Relaxed structures from a DFT study of these cases:
- bulk polar (Pca21) Hf0.5Zr0.5O2; ordered alloy, stress-free
- bulk rutile RuO2; stress-free
- a shorted capacitor of polar (Pca21) Hf0.5Zr0.5O2 (001) between O-ended RuO2(100) electrodes; 8 cation planes thick, ordered alloy, rutile RuO2 strained to fit the film, abrupt single-domain model

They can include metastable forms, forms that only their symmetry keeps from distorting, and reference structures, such as a clean host or a free molecule. Many lattices were held, and may come from another functional. Learned potentials proposed many of the starting structures, and made any amorphous part.

A periodic stack of film and electrode (3 H, 24 Hf, 156 O, 30 Ru and 24 Zr atoms), relaxed in r2SCAN+rVV10 with its third lattice vector free:
237
Lattice="5.2453 0 0 0.0046 15.1053 0 1.6704 6.3322 32.2837" pbc="T T T"
O 3.447 1.05 0.745
O 0.772 1.528 0.71
O 0.793 6.513 0.788
O 3.784 11.141 0.762
O 3.974 3.639 1.038
O 4.081 8.652 0.975
O 1.211 11.387 0.973
O 1.4 13.984 0.984
O 3.471 6.113 1.072
O 1.327 3.987 1.174
O 4.086 13.687 1.175
O 1.433 8.835 1.275
Zr 2.748 10.107 2.288
Hf 5.283 2.595 2.363
Hf 5.228 7.568 2.435
Hf 0.17 12.58 2.391
Zr 2.711 15.075 2.383
Zr 2.645 4.935 2.512
O 4.43 0.959 3.23
O 1.776 1.565 3.197
O 1.685 6.525 3.309
O 4.463 11.066 3.292
O 4.35 6.04 3.432
O 1.831 11.564 3.356
O 3.612 8.69 3.611
O 1.076 13.975 3.629
O 3.705 3.573 3.676
O 1.027 3.89 3.724
O 3.697 13.696 3.69
O 0.948 8.86 3.764
Zr 2.347 7.613 4.936
Hf 4.985 14.984 4.93
Zr 2.344 2.553 4.966
Hf 4.983 4.933 5.019
Hf 4.987 9.967 4.979
Zr 2.403 12.653 4.993
O 3.248 15.987 5.715
O 0.611 1.526 5.756
O 3.241 5.948 5.802
O 3.281 10.998 5.812
O 0.645 11.589 5.812
O 0.653 6.535 5.873
O 3.94 3.56 6.243
O 3.969 8.602 6.244
O 3.975 13.645 6.249
O 1.316 13.996 6.222
O 1.315 3.902 6.259
O 1.331 8.951 6.282
Hf 5.297 2.577 7.489
Zr 2.656 4.963 7.508
Hf 5.316 7.623 7.526
Zr 2.689 9.97 7.517
Hf 5.308 12.633 7.504
Zr 2.68 15.009 7.487
O 1.803 16.686 8.247
O 4.412 5.984 8.323
O 1.8 11.635 8.296
O 4.425 16.028 8.279
O 1.773 6.602 8.373
O 4.42 11.012 8.371
O 3.72 3.597 8.774
O 1.069 3.93 8.786
O 3.728 8.624 8.833
O 1.087 8.978 8.845
O 3.725 13.653 8.781
O 1.089 14.001 8.773
Zr 2.357 2.575 10.01
Hf 4.983 4.947 10.026
Zr 2.372 12.628 10.036
Hf 4.973 14.989 10.013
Zr 2.351 7.631 10.091
Hf 4.97 9.954 10.087
O 3.252 5.947 10.815
O 0.623 11.612 10.839
O 3.222 15.987 10.763
O 0.594 16.658 10.783
O 0.624 6.569 10.93
O 3.254 10.98 10.908
O 3.948 3.588 11.296
O 1.305 3.922 11.309
O 3.947 13.643 11.32
O 1.304 13.984 11.304
O 3.958 8.603 11.414
O 1.315 8.979 11.41
Hf 5.29 2.572 12.526
Zr 2.654 4.956 12.531
Hf 5.29 12.637 12.548
Zr 2.659 15.019 12.537
Hf 5.354 7.635 12.656
Zr 2.728 9.963 12.671
O 1.808 16.72 13.245
O 4.433 16.001 13.276
O 4.391 5.99 13.434
O 1.848 6.64 13.387
O 4.489 10.982 13.437
O 1.782 11.648 13.391
O 3.693 3.582 13.805
O 1.066 3.953 13.845
O 1.046 14.01 13.834
O 3.7 13.647 13.857
O 3.822 8.591 13.99
O 1.168 9.002 13.975
Hf 4.915 4.853 15.059
Zr 2.318 12.708 15.077
Hf 4.904 15.034 15.08
Zr 2.293 17.673 15.072
Zr 2.377 7.598 15.212
Hf 4.972 9.924 15.233
O 3.265 10.991 15.749
O 3.106 15.94 15.712
O 5.737 16.767 15.713
O 5.999 6.437 15.803
O 3.79 3.582 16.31
O 3.521 6.124 16.274
O 1.146 14.01 16.326
O 1.201 3.973 16.439
O 6.062 11.402 16.362
O 3.843 13.601 16.409
O 1.156 8.785 16.49
O 3.789 8.709 16.572
Hf 5.098 7.253 17.478
Zr 2.416 10.173 17.496
Zr 2.618 14.965 17.61
Hf 5.229 17.778 17.577
Hf 5.231 12.816 17.746
Zr 2.553 4.829 17.812
O 4.46 15.923 18.026
O 1.671 16.67 18.235
O 3.785 11.389 18.366
O 1.548 6.482 18.45
O 5.121 8.818 18.838
O 1.391 13.878 18.804
H 4.815 15.383 18.759
O 3.702 18.575 18.767
O 4.139 6.072 18.889
O 1.008 3.801 19.099
H 4.186 9.028 19.103
O 1.085 11.39 19.135
O 2.587 8.902 19.157
O 4.021 13.817 19.159
H 1.755 11.96 19.566
Ru 2.705 7.045 20.114
Ru 1.189 17.095 20.147
Ru 4.593 4.484 20.21
Ru 4.423 12.049 20.238
Ru 6.279 9.569 20.284
Ru 2.513 14.602 20.359
O 2.931 5.267 20.966
O 2.804 12.744 21.026
O 1.199 7.816 21.061
O 4.663 10.317 21.073
O 6.25 15.38 21.12
O 4.806 17.831 21.089
O 5.563 5.329 21.586
O 3.789 7.782 21.55
O 2.09 17.913 21.6
O 2.034 10.313 21.696
O 5.423 12.814 21.698
O 3.672 15.302 21.689
Ru 1.898 4.554 22.46
Ru 5.382 7.061 22.484
Ru 3.63 9.555 22.517
Ru 3.632 17.1 22.482
Ru 1.828 12.076 22.562
Ru 5.256 14.559 22.59
O 1.764 6.321 23.341
O 3.502 18.886 23.321
O 5.257 8.839 23.368
O 3.466 11.332 23.406
O 1.673 13.86 23.403
O 5.172 16.341 23.419
O 4.374 6.293 23.928
O 6.112 18.881 23.932
O 2.634 8.829 23.981
O 6.087 11.365 24.035
O 2.57 16.376 23.963
O 4.294 13.831 24.059
Ru 2.788 7.045 24.811
Ru 6.211 17.109 24.833
Ru 4.492 19.62 24.793
Ru 6.275 9.586 24.851
Ru 4.468 12.075 24.908
Ru 2.69 14.601 24.887
O 2.882 5.247 25.648
O 6.447 7.812 25.652
O 4.659 10.306 25.741
O 6.322 15.337 25.732
O 4.599 17.861 25.693
O 2.848 12.818 25.758
O 5.513 5.313 26.196
O 3.827 7.802 26.253
O 3.705 15.329 26.349
O 1.954 17.846 26.288
O 2.042 10.278 26.353
O 5.486 12.787 26.395
Ru 5.465 7.091 27.078
Ru 1.815 19.636 27.104
Ru 3.672 9.536 27.206
Ru 5.311 14.576 27.233
Ru 3.553 17.114 27.17
Ru 1.874 12.036 27.251
O 1.784 6.288 27.959
O 3.364 18.896 27.974
O 5.295 8.815 28.083
O 3.504 11.284 28.139
O 1.682 13.822 28.1
O 5.163 16.374 28.06
O 4.456 6.316 28.437
O 2.638 8.681 28.599
O 2.486 16.392 28.628
O 5.942 18.974 28.579
O 6.154 11.245 28.733
O 4.283 13.831 28.698
Ru 4.304 19.776 29.415
Ru 2.879 6.857 29.451
Ru 4.552 12.057 29.55
Ru 2.663 14.633 29.512
Ru 6.144 17.243 29.476
Ru 6.388 9.442 29.558
O 4.469 18.039 30.306
O 6.6 7.598 30.378
O 6.264 15.468 30.414
O 3.011 12.872 30.539
O 2.68 20.345 30.514
O 4.015 7.666 30.654
O 4.959 10.363 30.71
O 1.845 17.888 30.897
O 2.324 10.049 30.981
O 5.61 12.862 30.962
O 5.26 20.387 31.032
O 3.474 15.457 31.099
Zr 4.018 9.015 32.142
Hf 6.611 11.437 32.135
Hf 6.679 21.402 32.144
Zr 4.12 13.792 32.2
Hf 1.811 16.239 32.217
Zr 4.334 18.961 32.227

A periodic stack of film and electrode (3 H, 24 Hf, 156 O, 30 Ru and 24 Zr atoms), relaxed in r2SCAN+rVV10 with its third lattice vector free:
237
Lattice="5.2453 0 0 0.0046 15.1053 0 1.9217 1.2028 32.2496" pbc="T T T"
O 3.463 11.093 0.721
O 0.75 1.444 0.81
O 3.675 6.018 0.76
O 0.776 11.57 0.811
O 1.113 6.392 0.944
O 3.413 1.023 1.014
O 4.045 3.563 1.026
O 1.449 8.96 1.033
O 3.99 13.697 1.066
O 1.399 3.803 1.2
O 4.139 8.619 1.153
O 1.363 14.022 1.202
Zr 2.711 5.003 2.356
Hf 0.19 7.579 2.443
Zr 2.741 10.071 2.396
Hf 5.31 12.696 2.399
Hf 5.273 2.54 2.454
Zr 2.678 14.991 2.528
O 4.464 11.043 3.246
O 1.819 11.653 3.245
O 1.743 1.527 3.296
O 4.484 6.009 3.263
O 1.875 6.57 3.325
O 4.393 0.983 3.401
O 3.685 3.636 3.644
O 1.046 3.9 3.711
O 3.754 8.665 3.68
O 1.127 8.972 3.663
O 3.747 13.65 3.721
O 1.077 13.99 3.756
Hf 5.025 9.977 4.948
Zr 2.384 2.577 4.961
Hf 5.022 4.947 4.973
Zr 2.441 7.642 4.996
Zr 2.376 12.641 5.007
Hf 5.007 15.01 5.036
O 3.284 10.972 5.733
O 3.268 0.915 5.814
O 0.661 1.534 5.835
O 3.306 5.964 5.778
O 0.671 6.583 5.784
O 0.652 11.619 5.799
O 3.996 3.578 6.24
O 4.009 8.628 6.238
O 1.354 8.981 6.236
O 1.353 3.931 6.252
O 3.975 13.642 6.29
O 1.343 14.002 6.301
Hf 5.337 2.592 7.526
Zr 2.714 4.945 7.504
Hf 5.343 7.623 7.501
Zr 2.713 10.002 7.506
Hf 5.349 12.675 7.538
Zr 2.714 15.027 7.55
O 1.821 1.586 8.32
O 4.451 5.984 8.327
O 1.833 6.619 8.278
O 4.47 11.013 8.282
O 1.835 11.672 8.313
O 4.447 0.952 8.36
O 3.756 3.597 8.806
O 1.12 3.952 8.798
O 3.762 8.637 8.756
O 1.128 8.986 8.774
O 3.774 13.67 8.841
O 1.121 14.029 8.851
Hf 5.005 4.924 10.045
Zr 2.41 7.615 10.028
Hf 5.032 9.994 10.018
Zr 2.394 2.567 10.069
Zr 2.382 12.699 10.089
Hf 5.002 15.016 10.102
O 5.881 1.577 10.85
O 5.887 6.577 10.819
O 3.287 10.995 10.755
O 3.274 0.914 10.891
O 3.3 5.969 10.878
O 0.675 11.621 10.908
O 3.99 8.64 11.248
O 1.337 3.937 11.329
O 1.331 8.957 11.298
O 3.979 3.595 11.371
O 3.983 13.653 11.403
O 1.345 14.045 11.406
Hf 5.284 7.608 12.527
Zr 2.665 10.05 12.487
Hf 5.337 2.573 12.607
Zr 2.677 4.916 12.59
Hf 5.393 12.726 12.655
Zr 2.765 15.02 12.703
O 1.762 6.604 13.275
O 4.515 0.921 13.443
O 1.849 1.626 13.365
O 4.428 11.061 13.355
O 1.847 11.67 13.404
O 4.315 6.094 13.583
O 3.714 8.687 13.697
O 1.096 8.943 13.826
O 3.742 3.597 13.926
O 1.077 3.978 13.868
O 3.848 13.627 13.971
O 1.199 14.061 13.975
Zr 2.433 7.6 14.98
Hf 4.985 9.988 14.987
Zr 2.35 2.561 15.186
Hf 4.892 4.867 15.199
Zr 2.416 12.678 15.256
Hf 4.998 14.942 15.292
O 3.281 0.894 15.809
O 1.007 6.333 15.918
O 6.104 11.401 15.883
O 3.855 8.731 16.138
O 6.056 1.338 16.228
O 3.543 11.173 16.211
O 1.049 3.819 16.33
O 3.613 6.252 16.275
O 1.23 8.811 16.349
O 3.729 3.662 16.511
O 1.2 13.817 16.507
O 3.844 13.699 16.557
Hf 5.097 7.594 17.409
Zr 2.222 5.166 17.484
Hf 5.112 12.272 17.54
Zr 2.526 9.825 17.681
Zr 2.46 15.144 17.708
Hf 5.37 2.61 17.829
O 3.861 1.255 18.381
O 5.662 5.942 18.369
O 1.568 11.372 18.473
O 1.818 3.527 18.648
O 3.619 8.404 18.594
O 4.162 10.946 18.825
O 6.197 8.56 18.934
O 5.202 13.673 18.869
O 6.319 1.048 18.986
O 2.8 5.983 19.246
O 2.644 13.727 19.175
O 4.444 3.565 19.357
Ru 6.378 6.776 20.117
Ru 4.591 9.319 20.1
Ru 2.78 11.907 20.084
Ru 4.607 1.759 20.245
Ru 2.836 4.23 20.229
Ru 6.307 14.4 20.175
O 4.779 7.557 20.941
O 2.97 10.097 20.892
O 3.007 2.473 21.049
O 6.475 5.03 21.002
O 1.266 12.665 21.02
O 4.732 15.122 21.045
O 2.11 7.563 21.534
O 5.608 10.117 21.492
O 3.866 12.595 21.517
O 3.847 5.011 21.625
O 2.116 15.115 21.601
O 5.618 2.5 21.671
Ru 3.711 6.813 22.408
Ru 1.958 9.343 22.378
Ru 5.46 11.858 22.421
Ru 1.983 1.758 22.51
Ru 5.457 4.284 22.479
Ru 3.717 14.351 22.471
O 3.566 8.593 23.239
O 1.836 3.553 23.332
O 5.307 6.067 23.29
O 1.839 11.113 23.266
O 5.335 13.626 23.329
O 3.596 1.01 23.37
O 2.694 6.065 23.909
O 6.188 8.574 23.865
O 4.451 11.084 23.865
O 2.711 13.616 23.921
O 6.217 1.055 23.983
O 4.458 3.546 23.976
Ru 6.312 6.791 24.749
Ru 4.572 9.312 24.72
Ru 2.863 11.835 24.742
Ru 4.602 1.775 24.837
Ru 2.831 4.289 24.805
Ru 6.374 14.381 24.799
O 6.447 5.019 25.649
O 4.692 7.547 25.603
O 2.962 10.037 25.579
O 6.53 12.606 25.594
O 2.987 2.516 25.69
O 4.775 15.116 25.696
O 5.592 10.117 26.143
O 2.047 7.538 26.211
O 3.903 12.603 26.193
O 5.622 2.478 26.324
O 3.828 5.024 26.273
O 2.165 15.077 26.3
Ru 1.899 9.319 27.036
Ru 5.538 11.904 27.024
Ru 5.437 4.264 27.148
Ru 3.659 6.812 27.081
Ru 2.008 1.738 27.185
Ru 3.792 14.338 27.16
O 3.452 8.587 27.931
O 1.833 11.056 27.871
O 1.783 3.505 28.047
O 5.228 6.051 27.968
O 5.423 13.63 28.057
O 3.629 16.08 28.099
O 4.522 11.139 28.406
O 2.575 6.067 28.522
O 6.029 8.642 28.485
O 4.388 3.522 28.606
O 2.77 13.469 28.557
O 6.286 16.067 28.675
Ru 6.227 6.877 29.327
Ru 2.906 11.639 29.338
Ru 2.778 4.329 29.425
Ru 4.431 9.457 29.358
Ru 4.683 1.773 29.489
Ru 6.539 14.279 29.517
O 4.646 7.737 30.339
O 6.718 12.443 30.368
O 6.495 5.233 30.456
O 2.829 9.993 30.54
O 3.173 2.614 30.569
H 4.145 6.175 30.623
H 2.133 8.64 30.687
O 5.134 15.216 30.699
O 1.994 7.662 30.831
O 4.048 12.352 30.794
O 5.772 2.637 30.882
H 4.7 11.619 30.947
O 3.749 5.342 30.986
O 5.45 10.201 30.995
O 2.503 14.874 30.978
Hf 6.84 1.273 32.017
Hf 7.011 11.231 32.128
Zr 4.257 13.948 32.144
Zr 4.341 3.551 32.161
Hf 1.949 6.095 32.246
Zr 4.589 8.794 32.225
